First-principles data

CoNiSi4 [P4/mmm] by WC -> density of states within about 0.2 eV of the Fermi energy 0.185 states/eV per atom
TiMoSi [P3m1] by TPSS -> density of states within about 0.2 eV of the Fermi energy 0.637 states/eV per atom, average Fermi velocity 2.894 10⁵ m/s
ScGaO3 [R3c] by r2SCANh -> calculated direct band gap 5.580 eV
TiCo [Pm-3m] by DFT-PBEsol -> volume per atom 13 Å³/atom
ZrTaC2 [P4/mmm] by DFT-PBE -> enthalpy of formation -0.8 eV atom⁻¹
GaY2N3 [P3m1] by MACE-MPA-0 (machine-learned potential) -> Hill shear modulus 40.36 GPa, Young's modulus E in the Hill approximation 107.3 GPa, second-order elastic constant C11 165.3 GPa, second-order elastic constant C12 95.65 GPa, second-order elastic constant C13 79.48 GPa, second-order elastic constant C33 122.9 GPa
TiGeSi [C2/c], +1.5% [100] uniaxial strain by DFT-PBEsol -> density of states within about 0.2 eV of the Fermi energy 0.364 states/eV per atom
Ge3C [P-4m2], +2% [100] uniaxial strain by optB86b-vdW -> volume per atom 18 Å³/atom
ScZnAlO4 [R3m], +1.5% (0001) biaxial strain by DFT-PBE -> effective mass of electrons 0.41 m_e
Ga3Sb2PAs4 [R3m] by DFT-PBE -> density of states within about 0.2 eV of the Fermi energy 0.237 states/eV per atom
SrAl2TiO6 [R32] by DFT-PBEsol -> enthalpy of formation -2.9 eV atom⁻¹
AsB3O6 [C2] by SevenNet-l3i5 (machine-learned potential) -> lowest optical phonon frequency at Γ (imaginary shown as negative) 99.80 1/cm
monoclinic InGaO3 [C2/m] by HSE06@PBE -> calculated energy band gap 2.7 eV [observed: band gap = 3.3 eV (β-Ga2O3 type, approximate)]
TiSi2O6 [C222] by DFT-PBE -> enthalpy of formation -2.9 eV atom⁻¹
ThAu2 [P6/mmm], under an applied pressure of 4.5 GPa by DFT-PBEsol -> lowest optical phonon frequency at Γ (imaginary shown as negative) 70.03 1/cm
ScBi2TiO6 [R3] by DFT-PBE -> density of states within about 0.2 eV of the Fermi energy 0.237 states/eV per atom